First-principles data

rutile TiO₂, applied [110]–[001] shear of +3.6% | WC (remark: doubtful) | conduction-band effective mass: 0.83 m₀; vs measured: unstrained TiO2 (anatase, I41/amd): electron mass 1 m_e (smallest effective mass, slightly oxygen-deficient)
LuYAl2O6 (P4/mmm) | DFT (r2SCAN) | conduction-band effective mass: 0.47 m₀
Nb₂PbO₆ (R3) | DFT (PBE) | conduction-band effective mass: 4.02 m₀
Cd₄SeTe₃ (P3m1), -1% isotropic strain within the (0001) plane | PW91 | conduction-band effective mass: 0.05 m₀
SnGe3S4 (Pm) | rev-vdW-DF2 (remark: doubtful) | conduction-band effective mass: 0.25 m₀
anti-K2NiF4-type Ba₄As₂O | DFT (PBEsol) | conduction-band effective mass: 0.19 m₀
Pb2SbBr (P3m1), +1.5% biaxial strain in the (0001) plane, other dimensions held | DFT (r2SCAN) | conduction-band effective mass: 0.38 m₀
GaInRb₂Se₄ (I4̄2m) | DFT (PBEsol) | conduction-band effective mass: 0.21 m₀
ScB₅N₆ (Cm) | rev-vdW-DF2 (remark: doubtful) | conduction-band effective mass: 1.19 m₀
Sn₃S₄Se₂ (Cm), -2.25% isotropic strain within the (001) plane | r2SCAN+D3(BJ) (remark: doubtful) | conduction-band effective mass: 0.39 m₀
Na₃RbO₂ (P6/mmm) | r2SCAN+D3(BJ) (remark: doubtful: the gap is so narrow that the bands may be inverted) | conduction-band effective mass: 0.19 m₀
AlInSb₂ (P4̄m2), under biaxial strain of +2% in the (110) plane, other dimensions fixed | DFT (PBE) (remark: doubtful: the gap is so narrow that the bands may be inverted) | conduction-band effective mass: 0.02 m₀
InScYN₃ (P3̄m1), P3̄m1 configuration, 33% heteroatomic pairs | DFT (PBE) | conduction-band effective mass: 0.49 m₀
YCl₃, ultrathin sheet | DFT (PBE) (remark: doubtful) | conduction-band effective mass: 2.95 m₀
beta-SiC, applied [001]–[110] shear of +3.6% | DFT (PBEsol) (remark: doubtful) | conduction-band effective mass: 0.29 m₀; vs measured: unstrained SiC (zincblende, F-43m): electron mass 0.31 m_e
La2Hf2O5Se2 (I4/mmm), at 4 GPa | DFT (r2SCAN) | conduction-band effective mass: 0.57 m₀
Al₂SeS, ultrathin sheet | DFT (PBEsol) | conduction-band effective mass: 0.51 m₀
ZnSn3O4 (I4mm), +1% uniaxial strain along [001] | r2SCAN+D3(BJ) | conduction-band effective mass: 0.34 m₀
Mo₂SSe₃, ultrathin sheet | DFT (PBE) | conduction-band effective mass: 0.60 m₀
MoWSe₂Te₂ (P3m1), under 1 GPa pressure | PBE+D3(BJ) | conduction-band effective mass: 0.44 m₀
WMoSTe3 (Imm2) | rev-vdW-DF2 | conduction-band effective mass: 0.59 m₀
Al₈Te₃Se₃S₂ (Pm) | r2SCAN+D3(BJ) | conduction-band effective mass: 0.57 m₀
TaHf₂ScO₈ (I4̄) | DFT (r2SCAN) | conduction-band effective mass: 1.77 m₀
Ag₂CO₃ (P2₁/m), applied [100]–[010] shear of +3.6% | DFT (PBE) | conduction-band effective mass: 0.74 m₀
InAl3O6 (R3), +1.5% biaxial strain in the (10-10) plane | DFT (PBEsol) | conduction-band effective mass: 0.33 m₀
GeBiSbTe₄, ultrathin sheet, uniaxial strain ε_xx = +1.5%, x ∥ shortest lattice vector | DFT (PBEsol) (remark: doubtful: the gap is so narrow that the bands may be inverted) | conduction-band effective mass: 0.09 m₀
MoW₃Se₄Te₄ (Pm), +2.4% [100] uniaxial strain, lateral dimensions fixed | DFT (LDA) | conduction-band effective mass: 0.57 m₀
Ba2SrSeO6 (R-3) | DFT (r2SCAN) | conduction-band effective mass: 0.54 m₀
AlLa₅O₉ (P3m1) | DFT (PBEsol) (remark: doubtful) | conduction-band effective mass: 0.89 m₀
Cu2InGaS4 (I-4) | PBE+D3(BJ) | conduction-band effective mass: 0.09 m₀
Sn₂ZrBa₃O₉ (P4/mmm) | DFT (r2SCAN) | conduction-band effective mass: 0.28 m₀
AlLaSe₃ (P6₃/mmc) | DFT (LDA) (remark: doubtful: the gap is so narrow that the bands may be inverted) | conduction-band effective mass: 0.23 m₀